Computed values

| compound | symmetry | theory | result |
|---|---|---|---|
| monoclinic N₃PTi | #9 | r2SCAN meta-GGA | d_h 3.4 pC/N; maximum shear piezoelectric coefficient 11.2 pC/N; largest squared coupling factor of the thickness-shear mode 4.8 % |
| monoclinic CdNa₂S₄Sn | #7 | r2SCAN meta-GGA | d_h 5.5 pC/N; maximum shear piezoelectric coefficient 44.0 pC/N; largest squared coupling factor of the thickness-shear mode 19.3 % |
| monoclinic HMgP | #5 | r2SCAN meta-GGA | d_h 3.8 pC/N; minimum principal piezoelectric strain coefficient for a field along the polar axis -0.4 pC/N; maximum shear piezoelectric coefficient 4.4 pC/N; largest squared coupling factor of the thickness-shear mode 1.0 % |
| trigonal Ba₃Ga₃O₁₄Si₂Ta | #150 | r2SCAN meta-GGA | d_h 0.0 pC/N; maximum shear piezoelectric coefficient 10.9 pC/N; largest squared coupling factor of the thickness-shear mode 4.8 % |
| monoclinic Na₂O₁₃W₄ | #5 | r2SCAN meta-GGA | d_h 10.1 pC/N; minimum principal piezoelectric strain coefficient for a field along the polar axis -20.8 pC/N; maximum shear piezoelectric coefficient 43.6 pC/N; largest squared coupling factor of the thickness-shear mode 19.4 % |
| tetragonal FK₂NbO₃ | #107 | r²SCAN+rVV10 | d_h 3.5 pC/N; minimum principal piezoelectric strain coefficient for a field along the polar axis -1.4 pC/N; maximum shear piezoelectric coefficient 32.1 pC/N |
| monoclinic I₅KO₁₂ | #5 | r2SCAN meta-GGA | d_h 16.7 pC/N; minimum principal piezoelectric strain coefficient for a field along the polar axis 3.4 pC/N; maximum shear piezoelectric coefficient 83.9 pC/N; largest squared coupling factor of the thickness-shear mode 29.9 % |
| rhombohedral AsNa₃S₃ | #161 | r2SCAN meta-GGA | d_h 23.1 pC/N; minimum principal piezoelectric strain coefficient for a field along the polar axis -5.0 pC/N; maximum shear piezoelectric coefficient 29.3 pC/N; largest squared coupling factor of the thickness-shear mode 8.6 % |
| tetragonal GeHf₃O₈ | #121 | r2SCAN meta-GGA | d_h 0.0 pC/N; maximum shear piezoelectric coefficient 165.0 pC/N; largest squared coupling factor of the thickness-shear mode 66.0 % |
| orthorhombic Cl₂HgLi₂O | #36 | r²SCAN+rVV10 | d_h 13.3 pC/N; minimum principal piezoelectric strain coefficient for a field along the polar axis -14.9 pC/N; maximum shear piezoelectric coefficient 29.7 pC/N; largest squared coupling factor of the thickness-shear mode 10.8 % |
| cubic Ba₂GeO₁₂Sr₂Ti₃ | #224 | r2SCAN meta-GGA | d_h 37.6 pC/N; minimum principal piezoelectric strain coefficient for a field along the polar axis 9.5 pC/N; maximum shear piezoelectric coefficient 125.3 pC/N; largest squared coupling factor of the thickness-shear mode 33.9 % |
| orthorhombic K₃NbO₄ | #31 | r2SCAN meta-GGA | d_h 11.8 pC/N; minimum principal piezoelectric strain coefficient for a field along the polar axis -20.5 pC/N; maximum shear piezoelectric coefficient 56.1 pC/N; largest squared coupling factor of the thickness-shear mode 29.5 % |
| tetragonal AlO₄Ta | #109 | r2SCAN meta-GGA | d_h 1.2 pC/N; minimum principal piezoelectric strain coefficient for a field along the polar axis -0.6 pC/N; maximum shear piezoelectric coefficient 4.6 pC/N; largest squared coupling factor of the thickness-shear mode 0.9 % |
| monoclinic NbO₅P | #9 | r2SCAN meta-GGA | d_h 9.1 pC/N; maximum shear piezoelectric coefficient 20.5 pC/N; largest squared coupling factor of the thickness-shear mode 17.4 % |
| hexagonal CuNd₃S₇Sn | #173 | r2SCAN meta-GGA | d_h 24.9 pC/N; minimum principal piezoelectric strain coefficient for a field along the polar axis -31.6 pC/N; maximum shear piezoelectric coefficient 93.0 pC/N; largest squared coupling factor of the thickness-shear mode 26.4 % |
| B4 MgSe | - | r²SCAN+rVV10 | d_h 0.7 pC/N; minimum principal piezoelectric strain coefficient for a field along the polar axis -5.2 pC/N; maximum shear piezoelectric coefficient 14.8 pC/N; largest squared coupling factor of the thickness-shear mode 6.7 % |
| trigonal Ba₃Ga₃Ge₂O₁₄Ta | #150 | r2SCAN meta-GGA | d_h 0.0 pC/N; maximum shear piezoelectric coefficient 11.0 pC/N; largest squared coupling factor of the thickness-shear mode 4.3 % |
| hexagonal Br₂CaH₁₂Sr₆ | #174 | r2SCAN meta-GGA | d_h 0.0 pC/N; maximum shear piezoelectric coefficient 5.1 pC/N; largest squared coupling factor of the thickness-shear mode 0.8 % |
| BaCl2 | P-62m | r2SCAN meta-GGA | d_h 0.0 pC/N; maximum shear piezoelectric coefficient 33.2 pC/N; largest squared coupling factor of the thickness-shear mode 15.2 % |